Simulation summary

When a surface Al atom (bonded to 8 Al, and to O of the adsorbate; 0.3 Å above the adsorbate-free surface's top heavy atom; one of 2 alike) beside the adsorbed product of the step Cu(acac)2 → Cu(acac)* + acac* on adsorbate-free Al (111) facet (adsorbate coverage of 0.91 per nm²) is calculated with r2SCAN on r2SCAN+rVV10 geometries (remark: the product may have lower forms), the Bader atomic charge q(Al) in the electronic ground state is 0.74 e and the Al Bader charge (core-hole state, incl. hole charge) is -0.49 e.

When a scandium–silicon defect pair (ScAl–SiAl) in w-AlN (in the q = -1 charge state) is calculated with DFT-r2SCAN, the net Bader charge of one aluminum atom located 3.3 Å from the centre of the defect is 2.40 e, the net Bader charge of one nitrogen atom located 3.3 Å from the centre of the defect is -2.31 e, the mean Bader charge per atom for 2 Al atoms lying 3.4 Å from the defect center is 2.40 e, the net Bader charge of one nitrogen atom located 3.4 Å from the centre of the defect is -2.40 e, the net Bader charge of one nitrogen atom located 3.5 Å from the centre of the defect is -2.30 e and the net Bader charge of one aluminum atom located 3.9 Å from the centre of the defect is 2.40 e.